Computed values

Task: estimate the the mean of r2SCAN and BEEF-vdW result for O₂/Ru(0001) (strain ε = +2%, θO = 1/2 ML).
Answer: barrier to O₂ dissociation 0.00 eV, O₂ dissociative adsorption energy E_ads -3.81 eV and work function before O₂ adsorption 5.94 eV